adsorbate-free RuAl(110), ordered monolayer of the carboxylic acid C19H38O2 (R-COOH → RCOO* + ½ H2, R = octadecyl) by r2SCAN+rVV10 on rev-vdW-DF2 geometries (remark: this kind of calculation missed its lab check; r2SCAN+rVV10's magnetism here may be an artefact) → energetically most favorable coverage on a per-molecule basis (out of 3.19, 3.99 and 5.32) 5.32 molecules/nm²
water attack on cluster-modeled ScN (ScCl2(H2O)-NHSc(OH)2(H2O)) with Sc-N bond rupture in aqueous solution, hydrolyzed in pure water, 3 more waters included explicitly by LC-ωPBE-D3(BJ)/SMD//B3LYP-D4 (remark: this method missed its lab check; the change with temperature is unreliable; the metal has fewer neighbors than in many solids, so may react far more easily than its film; the metal may hold too few waters; ωB97M-V's barriers on metals are below measured ones; forms with a further bridge, which can be much lower, were left out) → common logarithm of the transition-state theory (TST) rate per bond per second in pure water at 80 °C 3.2, common logarithm of the transition-state theory (TST) rate per bond per second in pure water at 160 °C 4.8
gaseous SrMe2, name: dimethylstrontium by binary-encounter-Bethe (BEB) theory on G0W0 levels//ωB97X-D3(BJ) (remark: this method missed its lab check) → total electron ionization (EI) cross-section maximum 13.4 Å²
fluorinated bixbyite In2O3(111) with 3.4 bridging F per nm², recoil ejection of O from the surface, momentum imparted along the outward normal to O lying 0.63 Å below the uppermost atom and held to the surface by 3 O-In bonds, 1.78 nm² surface cell at 0 K by r2SCAN molecular dynamics (remark: not checked against measurements; from the kinematics of one elastic head-on hit from behind, so not a sputtering threshold) → min. He ion impact energy for threshold recoil 10.6 eV, min. Ne ion impact energy for threshold recoil 6.87 eV, min. Ar ion impact energy for threshold recoil 8.30 eV, min. Kr ion impact energy for threshold recoil 12.6 eV, min. Xe ion impact energy for threshold recoil 17.5 eV, min. e-beam energy for threshold recoil 47.2 keV